harmonic transition-state theory on optB88-vdW//rev-vdW-DF2 predicts that the dissociation of adsorbed SiICH2CHCH2 into adsorbed SiCH2CHCH2 and I on the Co/Si-terminated CoSi2(110) surface (remark: the same calculation in rev-vdW-DF2 missed its lab check on barriers; the surface itself rearranges) has a log₁₀ of the forward rate constant kf (s⁻¹) at 200 °C of 6.0, a log₁₀ of the forward rate constant kf (s⁻¹) at 300 °C of 7.1 and a log₁₀ of the forward rate constant kf (s⁻¹) at 400 °C of 7.9. r²SCAN-D4//ωB97X-D3(BJ) predicts that the gas-phase dissociative ionization e⁻ + CrCp(CO)(NO) → CrCp(NO)⁺ + CO + 2 e⁻ (remark: not checked against measurements; a ground state's spin is unsure) has a thermodynamic threshold energy at 0 K of 8.60 eV. RPBE-D3(0) on r²SCAN+rVV10 geometries predicts that one H2 molecule on free-standing graphene with a four-atom hole (one C and its three neighbours) (in its physisorption well) has a total magnetization of 0.00 μB. r²SCAN-D4/SMD//B3LYP-D4 predicts that W–O bond cleavage in WO2(OH)-OWO2OH (a cluster model of WO3) by HF in aqueous solution (2 additional explicit water molecules, 1 M etchant, alternative to the lowest pathway found, incoming group binds to the metal first) (remark: this method missed its lab check; the vibrations don't confirm a saddle; the metal has fewer neighbors than in many solids, so may react far more easily than its film; the metal may hold too few waters; ωB97M-V's barriers on metals are below measured ones; forms with a further bridge, which can be much lower, were left out) has a ΔG‡(25 °C, largest rise from reactants or any earlier minimum) of 48.0 kJ mol⁻¹. optB88-vdW//rev-vdW-DF2 predicts that the reaction RuF5* + H* → RuF4* + HF* on Ru/Si-terminated CsCl-type RuSi(110) precovered with 10.3 H per nm² (slab area 0.97 × 10⁻¹⁴ cm² per cell) (remark: the same calculation in rev-vdW-DF2 missed its lab check on clean surfaces' barriers; the layer rearranges into a higher form than its reference, and a lower one may exist; it may split as it lands; an adsorbed state may be short-lived; the barrier may be far too high, as the path may not begin at the reactant's lowest pose; the surface itself rearranges; a lower path, on which other bonds change too, may exist) has an activation energy relative to the separately adsorbed reactants of 2.79 eV. r2SCAN gives an N atom (bonded to 3 Ti at 1.93 to 2.00 Å and 1 Hf at 2.08 Å; 2.3 Å from the defect's centre; 0.7 Å outside the electrode's outer plane that the polarization points towards) at interstitial F (1.6 Å into the electrode from the electrode's outer plane that the polarization points towards) in a stack of orthorhombic Hf0.5Zr0.5O2 thin film between (111)-oriented TiN electrodes, with 5.6 additional oxygen atoms per square nanometer (remark: one small model of the interface; the oxide has a head-to-head domain wall; includes a wider rearrangement of the stack; atoms move off their sites; the defect has rebonded away from its first site) a ground-state Bader charge of N of -1.59 e. PBEsol predicts that the band of the antisymmetric Al-O stretch of O bonded to three Al and Hf (mixed with the symmetric Hf-O stretch of O bonded to three Al and Hf; Al-O stretch of O bonded to three Al and Hf; one mode per cell) at the reacting site after the step HfCl4 → HfCl3* + Cl* on bare α-Al2O3(0001) (1.4 nm² cell) (remark: such values missed their lab check in r2SCAN+rVV10; other bonds also changed, which the equation doesn't show; the product may have lower forms) has a harmonic vibrational wavenumber ν̃ of 778 cm-1. RPBE predicts that bcc Mo asymmetric Σ75 (3 -4 0)/(2 -11 10) GB, 52.2° misorientation, with interstitial H (stability rank 148 (of 210 sites, from the most stable down) by ML interatomic potential, 0.67 solute atoms per nm² of area) (remark: not checked against measurements) has a segregation energy, E_seg = E(segregated) − E(most stable site in bulk Mo) of -0.17 eV. TASK predicts that interstitial O near the interface of amorphous HfO2 on amorphous InGa3Zn2O8 (0.1 Å into the amorphous HfO2 from interface 2, bonded to 1 In + 2 O at charge +2, bonded to 2 Ga + 1 In + 1 Zn at charge -2) (remark: one site in one model; the defect moves or rebonds away from this site; the same calculation in HSE06 missed its lab check) has an ε(0/-2) − E_VBM, a-InGa3Zn2O8 of 1.43 eV. harmonic transition-state theory on r²SCAN+rVV10//rev-vdW-DF2 predicts that the reaction Ti(cyclo[CCHCHCHCH])(CH3)2(Cp)* → Ti(CH3)2(Cp)* + cyclo[CCHCHCHCH]* on Si/Ti-terminated C54-TiSi2(131) (axes a < b < c) (remark: the same calculation in rev-vdW-DF2 missed its lab check on barriers) has a log10 of the reverse rate constant in s⁻¹ at 300 °C, per site at unit coverages of -13.7. DD-RSH-CAM gives Ir substituting for Ge (IrGe) in triclinic ordered GeSe0.25S0.75 (space group P-1) (ordered alloy, 2i site coordinated by 2 S and 1 Se, mean distance 2.48 Å) (remark: spin-orbit coupling matters here, and is left out; less sure for a partly filled d or f shell; a charge may not be stable) a trap level Et − Ev (2−/3−) of 1.26 eV and a trap depth Ec − Et (2−/3−) of 0.31 eV. LC-ωPBE-D3(BJ)/SMD//B3LYP-D4 predicts that the aqueous cleavage of the Ti-N bond of Ti(OH)3-NHTi(OH)3 (a cluster model of the oxidised surface of a nitride of Ti) by HF2⁻ with NH4⁺ (via initial addition of the incoming ligand to the metal, 1 M etchant as a preformed complex, 3 added explicit waters) (remark: this method missed its lab check; no saddle was found, so a constrained structure stands in for it; includes the metal's uptake of water; the metal may hold too few waters; forms with a further bridge, which can be much lower, were left out) has a Gibbs free energy of TS3 (Ti-N bond cleavage) relative to the separated reactants at 25 °C of -53.5 kJ mol⁻¹. HSE06 predicts that N on O's site near the interface of Al2O3 on Al0.25Ga0.75N(0001) (4.7 Å into the amorphous Al2O3 from interface 1, the Ga face, (0001), of Al0.25Ga0.75N against Al2O3, at a site bonded to 3 Al) (remark: one site in one model; includes a wider rearrangement of the stack; this method missed its lab check) has a disproportionation energy U_eff for 2 D^q → D^(q+1) + D^(q−1), q = +2 of 1.97 eV, a disproportionation energy U_eff for 2 D^q → D^(q+1) + D^(q−1), q = +1 of -0.72 eV and a disproportionation energy U_eff for 2 D^q → D^(q+1) + D^(q−1), q = 0 of 0.61 eV. harmonic transition-state theory on r²SCAN+rVV10//rev-vdW-DF2 predicts that the surface step (CH3)2NNH2* → N(CH3)2* + NH2* on Rh (111) precovered by 1.9 (EtCp) per nm² (slab area 1.57 × 10⁻¹⁴ cm² per cell) (remark: the same calculation in rev-vdW-DF2 missed its lab check on clean surfaces' barriers; any barrier to entering the layer is left out; the slab's lower magnetic state isn't used; may be too fast, as any rise to the separated fragments isn't counted) has a log10 of the probability of reaction per impinging gas molecule at 300 °C, provided the layer does not block it of 0.0. r²SCAN+rVV10//rev-vdW-DF2 gives N2O(a) → NO(a) + N(a) on Ru(0001) precovered with 1.3 2,4-dimethylpentadienyl/nm² (1.59 nm² cell, dmpd: 2,4-dimethylpentadienyl) (remark: not checked against measurements) a reaction energy at infinite separation of the adsorbed species of -2.21 eV. HSE06 predicts that near-interface N_O in an a-HfO2/a-InGaZn4O7 stack (a-InGaZn4O7 side, 2.9 Å from interface 2, local coordination 1 Ga + 3 Zn) (remark: one site in one model; its depth differs with its charge) has an integrated spin density in charge state +5 of 0.00 μB, a minimum bond length at the N atom (N–O bond), charge state +5 of 1.220 angstrom and a net atomic charge on the N atom from IAO population analysis, charge state +5 of 0.31 e.